DFT results

We ran r2SCAN+U on the bismuth nickel iron oxide Bi$_2$NiFeO$_6$ (space group P4mm, #99) and found that its theoretical band gap is 0.00 eV. We ran PBE on intermetallic CaFe$_2$Co$_3$ (space group P6/mmm, #191) and found that its formation enthalpy is 0.05 eV atom⁻¹. We ran PBE on the lithium copper sulfide LiCuS (space group F$\bar{4}$3m, #216) and found that its shear modulus G is 40 GPa and its Young modulus is 101 GPa. When the actinium nickel vanadium oxide Ac$_2$NiVO$_6$ (space group R$\bar{3}$, #148) is calculated with r2SCAN+U, the net spin moment is 0.30 μ_B/atom.